Simulation summary

Q: What does r2SCAN + SOC give for conduction electrons in NaY(PO4)F (space group C2/m)?
A: The absolute Seebeck coefficient S(T = 900 K) at doping level N = 1e+18 cm⁻³ is -559 μV/K, the absolute Seebeck coefficient S(T = 900 K) at doping level N = 1e+19 cm⁻³ is -362 μV/K, the absolute Seebeck coefficient S(T = 900 K) at doping level N = 1e+20 cm⁻³ is -178 μV/K and the absolute Seebeck coefficient S(T = 900 K) at doping level N = 1e+21 cm⁻³ is -69 μV/K.

Q: What does HSE06 + SOC give for holes in Ag2BeSiS4 (space group I-4)?
A: The absolute Seebeck coefficient S(T = 900 K) at doping level N = 1e+18 cm⁻³ is 808 μV/K, the absolute Seebeck coefficient S(T = 900 K) at doping level N = 1e+19 cm⁻³ is 610 μV/K, the absolute Seebeck coefficient S(T = 900 K) at doping level N = 1e+20 cm⁻³ is 412 μV/K and the absolute Seebeck coefficient S(T = 900 K) at doping level N = 1e+21 cm⁻³ is 218 μV/K.